[PBEsol] tetragonal molybdenum rhenium silicide Mo5ReSi2 [#99]: energy of formation = -0.20 eV/atom
[r2SCAN] tetragonal Sr2Bi intermetallic [#129]: energy of formation = -0.91 eV/atom
[r2SCAN+rVV10] monoclinic As2S15 [#15]: energy of formation = -0.02 eV/atom
[r2SCAN+U] FeAsO3 [Pnma]: energy of formation = -1.40 eV/atom
[r2SCAN] Pd9Zn3B [P21/c]: energy of formation = -0.38 eV/atom
[r2SCAN] hexagonal Zn11LuLa11GeSi12 [#187]: energy of formation = -0.71 eV/atom
[HSE06] orthorhombic vanadium oxide V2O5 [#40]: energy of formation = -2.35 eV/atom; vs experiment: V2O5 (Pmmn): formation enthalpy = -373 kcal/mol (298 K)
[r2SCAN] rhombohedral Cu6LiO8F [#160]: energy of formation = -0.92 eV/atom
[r2SCAN] orthorhombic cesium gold oxide CsAuO2 [#63]: energy of formation = -0.90 eV/atom
[r2SCAN+rVV10] monoclinic rubidium barium hafnium oxide Rb2BaHfO4 [#13]: energy of formation = -2.75 eV/atom
[r2SCAN] cubic barium aluminum oxide Ba4Al6O13 [#217]: energy of formation = -3.26 eV/atom
[r2SCAN] Zr3Ni2Si3 [Pnma]: energy of formation = -0.77 eV/atom
[r2SCAN+D4] rhombohedral GeSe [#160]: energy of formation = -0.19 eV/atom; vs experiment: GeSe (Pnma): formation enthalpy = -50.3 kJ/mol (298.15 K)
[r2SCAN] CaAl12O19 [P63/mmc]: energy of formation = -3.31 eV/atom; vs experiment: formation enthalpy = -10813 kJ/mol (298 K)
[HSE06] tetragonal TaBO4 [#141]: energy of formation = -2.80 eV/atom
[r2SCAN] ZnIn6Al2GeN10 [P1]: energy of formation = -0.41 eV/atom
[r2SCAN+rVV10] triclinic Mo6AcLiSe6S2 [#1]: energy of formation = -0.99 eV/atom
[HSE06] trigonal strontium magnesium phosphide SrMg5P4 [#164]: energy of formation = -0.91 eV/atom
[r2SCAN+rVV10] orthorhombic calcium tin germanide CaSnGe [#63]: energy of formation = -0.45 eV/atom
[r2SCAN] cubic silver tantalum sulfide Ag3TaS4 [#218]: energy of formation = -0.49 eV/atom
[r2SCAN+rVV10] monoclinic bismuth indium sulfide BiInS3 [#6]: energy of formation = -0.57 eV/atom
[r2SCAN] tetragonal W4Rh intermetallic [#123], spin-unpolarized: energy of formation = 0.15 eV/atom
[r2SCAN] orthorhombic scandium zirconium boride Sc2ZrB5 [#63]: energy of formation = -0.85 eV/atom
[r2SCAN+rVV10] rhombohedral PrIF2 [#166]: energy of formation = -3.58 eV/atom
[r2SCAN] triclinic silver mercury aluminum oxide Ag6HgAl6O13 [#2]: energy of formation = -2.01 eV/atom
[r2SCAN+D4] orthorhombic BiOF [#57]: energy of formation = -1.99 eV/atom
[HSE06] cubic double perovskite BiYBa2O6: energy of formation = -2.46 eV/atom
[r2SCAN+rVV10] orthorhombic niobium molybdenum oxide Nb2Mo2O11 [#44]: energy of formation = -2.45 eV/atom
[r2SCAN+rVV10] tetragonal Zn5Sb2Te4 [#136]: energy of formation = -0.35 eV/atom
[r2SCAN] monoclinic W2BiSe3SBr2Cl [#5]: energy of formation = -0.76 eV/atom
[r2SCAN] Li4CaIn2GeTe4S4 [P-42m]: energy of formation = -1.02 eV/atom
[r2SCAN+rVV10] tetragonal actinium copper antimonide AcCuSb2 [#129]: energy of formation = -0.81 eV/atom